Calculated properties

Q: What does DFT (PBE) give for CdZn2O3 (Cm)?
A: The mean atomic volume is 13.8 A^3/atom.

Q: What does PBEsol+D3(BJ) give for Cd3SeTe2 (P3m1) (at 1.5 gigapascals)?
A: The mean atomic volume is 29.9 A^3/atom.

Q: What does SevenNet-l3i5 (machine-learned potential) give for TiZrS4 (P-4m2)?
A: The mean atomic volume is 20.3 A^3/atom.

Q: What does PET-MAD-S 1.6 (machine-learned potential) give for Ta3WC4 (R-3m) (-2% uniaxial strain along [0001])?
A: The mean atomic volume is 10.8 A^3/atom.

Q: What does PW91 give for MoBiCrSb3 (Pm) (uniaxial strain ∥ [100]: +2.4%) (remark: doubtful)?
A: The mean atomic volume is 25.7 A^3/atom.

Task: estimate the DFT (PBE) result for AlScLa2O6 (P4/mmm).
Answer: mean atomic volume 12.3 A^3/atom

Task: estimate the PET-OMat-S+D3(BJ) (machine-learned potential) result for GaIn2As3 (P3m1).
Answer: mean atomic volume 26.7 A^3/atom

Task: estimate the DFT (PBEsol) result for TlPb (R-3m).
Answer: mean atomic volume 29.2 A^3/atom

Task: estimate the DFT (PBEsol) result for AlSi2NbO8 (I-4m2).
Answer: mean atomic volume 9.7 A^3/atom

Q: What does AM05 give for BiInK2I6 (Fm-3m) (at 1.5 gigapascals)?
A: The mean atomic volume is 45.1 A^3/atom.

Task: estimate the DFT (PBEsol) result for GaInN2 (R3m) (uniaxial strain ∥ [0001]: -1%).
Answer: mean atomic volume 13.3 A^3/atom

Q: What does DFT (PBE) give for Co2LaGeSi (I4mm)?
A: The mean atomic volume is 16.7 A^3/atom.